DFT results

Within PBEsol ΔSCF on r2SCAN+rVV10 geometries, an F atom (bonded to Ta; one of 4 alike) of intact adsorbed TaF5 on a-Al2O3 (7.2 OH/nm²) (areal coverage of 0.90 per square nanometer) (remark: its lab check passed, but had no case like this; one small patch, and a learned potential made the glass; the surface is metastable, as it has a lower form; a bond of the surface opens) is found to have a core-level F 1s binding energy (from the vacuum level of the adsorbate-free surface, calibrated to one measured line) of 689.52 eV. Within HSE06 ΔSCF on r2SCAN+rVV10 geometries, an F atom (bonded to Si of the surface; one of 2 alike) of reacted SF4 (split into F2S (on Si) and 2 × F (on Si)) on dimerized Si(100) (2×1) with a monolayer of H, one on each dimer atom (areal coverage of 0.85 per square nanometer) (remark: its lab check passed, but had no case like this; other products may be lower) is found to have a core-level F 1s binding energy (from the vacuum level of the adsorbate-free surface, calibrated to one measured line) of 690.13 eV. Within RPBE ΔSCF on r2SCAN+rVV10 geometries, an F atom (bonded to 3 Ru of the surface) of the adsorbed product of the step MoF6 → MoF5* + F* on Ru(0001) (clean surface) (areal coverage of 0.99 per square nanometer) (remark: its lab check passed, but had no case like this; the product may have lower forms) is found to have a core-level F 1s binding energy (from the Fermi level, calibrated to one measured line) of 683.21 eV. An F atom (in F5Mo; bonded to Mo, and to Rh of the surface; F-Mo 1.94 Å, F-surface Rh 2.27 Å; one of 2 alike) of the adsorbed product of the step MoF6 → MoF5* + F* on Rh(111) (clean surface) (areal coverage of 1.01 per square nanometer) was studied in r2SCAN ΔSCF on r2SCAN+rVV10 geometries (remark: its lab check passed, but had no case like this; the product may have lower forms), where its core-level F 1s binding energy (from the Fermi level, calibrated to one measured line) equals 683.77 eV. Within HSE06 ΔSCF on r2SCAN+rVV10 geometries, an F atom (bonded to 2 Zn of the surface) of reacted F2 (split into F (on Ga and Zn) and F (on Zn)) on clean amorphous InGaZnO4 (areal coverage of 0.86 per square nanometer) (remark: its lab check passed, but had no case like this; one small patch, and a learned potential made the glass; other products may be lower) is found to have a core-level F 1s binding energy (from the vacuum level of the adsorbate-free surface, calibrated to one measured line) of 690.13 eV. Within HSE06 ΔSCF on r2SCAN+rVV10 geometries, a surface F atom (bonded to 2 Zr; 0.9 Å below the surface's top heavy atom; one of 9 alike) of fluorinated m-ZrO2(-111) slab with 18.0 F atoms per nm² of surface (remark: its lab check passed, but had no case like this; the surface is metastable, as it has a lower form) is found to have a core-level F 1s binding energy (from the vacuum level, calibrated to one measured line) of 691.92 eV. An F atom (in F6Mo; bonded to Mo; one of 2 alike) of reacted MoF6 (split into F5Mo (on N and Ta) and F (on Ta)) on bare, distorted (100) surface of cubic TaN (areal coverage of 0.65 per square nanometer) was studied in RPBE ΔSCF on r2SCAN+rVV10 geometries (remark: its lab check passed, but had no case like this; the thin slab distorts; the surface is metastable, as it has a lower form; the slab is probably too thin, so it may be 0.4 eV off; other products may be lower), where its core-level F 1s binding energy (from the Fermi level, calibrated to one measured line) equals 683.50 eV. An F atom (bonded to W; F-W 1.95 Å; one of 2 alike) of intact adsorbed WF6 on bare C54-TiSi2(001) (coverage 0.64 per nm²) was studied in r2SCAN ΔSCF on r2SCAN+rVV10 geometries (remark: its lab check passed, but had no case like this; the thin slab distorts; the surface is metastable, as it has a lower form; at best metastable, as a reacted form is lower), where its core-level F 1s binding energy (from the Fermi level, calibrated to one measured line) equals 683.41 eV. A surface F atom (bonded to Al, and to Hf of the adsorbate; level with the adsorbate-free surface's top heavy atom; one of 2 alike) beside intact adsorbed HfCl4 on AlN(10-10), with one F on each top Al and one H on each top N (coverage 1.08 per nm²) was studied in r2SCAN ΔSCF on r2SCAN+rVV10 geometries (remark: its lab check passed, but had no case like this), where its core-level F 1s binding energy (from the vacuum level of the adsorbate-free surface, calibrated to one measured line) equals 692.39 eV. Within PBEsol ΔSCF on r2SCAN+rVV10 geometries, an F atom (in ClF2; bonded to Cl; F-Cl 1.64 Å) of reacted ClF3 (split into ClF2HO (with OH from the slab, with no bond to the surface) and F (on Si)) on α-cristobalite SiO2(101) with 4.9 single silanols per nm² (coverage 0.61 per nm²) (remark: its lab check passed, but had no case like this; other products may be lower; less sure, as electrons probably drifted into a level that the hole pulls down) is found to have a core-level F 1s binding energy (from the vacuum level of the adsorbate-free surface, calibrated to one measured line) of 692.22 eV. An F atom (bonded to Si of the surface) of reacted BF3 (split into BF2 (on Co) and F (on Si)) on CoSi2(111) (bare, Si-Co-Si termination) (areal coverage of 0.91 per square nanometer) was studied in r2SCAN ΔSCF on r2SCAN+rVV10 geometries (remark: its lab check passed, but had no case like this; other products may be lower), where its core-level F 1s binding energy (from the Fermi level, calibrated to one measured line) equals 684.51 eV. An added F atom (bonded to 2 Al at 1.76 to 1.98 Å with an angle of 113°; 4.2 Å into the amorphous Al2O3 from the interface) at an O vacancy with added 2 F (charge 0; 5.6 Å into the amorphous Al2O3 from the interface) in a stack of bilayer of a-Al2O3 on top of a-InGaZnO4 was studied in HSE06 ΔSCF (remark: atoms' shifts narrowly missed their lab check; one small model of the interface), where its core-level F 1s binding energy (from the valence band maximum of amorphous InGaZnO4, calibrated to one measured line) equals 683.10 eV.